Task: estimate the r²SCAN result for Al4GaIr (010) [I41/amd] (8.4 Å thick layer).
Answer: average nearest-neighbor distance 2.490 angstrom, film thickness measured between the outermost atomic centers 6.651 angstrom and separation of the closest pair of atoms 2.436 angstrom

Q: What does GAM give for GeSi (001) [P4122] (H-terminated 6.9 Å slab)?
A: The conduction band minimum below the vacuum level is 3.25 eV.

Task: estimate the optPBE-vdW result for a neutral Te vacancy (next to 3 Pb) in a sheet of PbZnTe2 (36-atom cell, from the pure elements) (remark: doubtful: it includes the strain energy of another functional's geometry).
Answer: formation energy E_f 1.50 eV

Q: What does r²SCAN give for a Mn-for-Co substitution in Co2ZnZr [Fm-3m] (substituted fraction x = 1/16) (remark: doubtful)?
A: The electronic density of states near the Fermi level (within about 0.4 eV) is 0.390 states/eV per atom, the DOS spin polarization near EF is -4.19 %, the total spin moment per cell is 4.382 μB and the highest spin moment of any atom is 3.738 μB.

Task: estimate the HSE06 result for Sn substituting for Mo in Mo2GaC MAX phase [P63/mmc] (1 in 16).
Answer: electronic density of states near the Fermi level (within about 0.4 eV) 0.450 states/eV per atom

Q: What does PET-MAD-S 1.6 (machine-learned potential) give for ScZnSn [Pnma]?
A: The enthalpy of formation is -0.49 eV/atom.

Q: What does HISS give for an Al-for-Ge substitution in a sheet of germanium selenide (GeSe) (Al doping level: 11.1%) (remark: doubtful)?
A: The total spin moment per cell is 1 μB.

Task: estimate the r2SCAN+SOC result for neutral antisite La on the Zr sublattice in Ir2LaZr2 [I4/mmm] (pure-element reservoirs, 25-atom supercell) (remark: doubtful: it includes the strain energy of another functional's geometry).
Answer: formation energy E_f 1.34 eV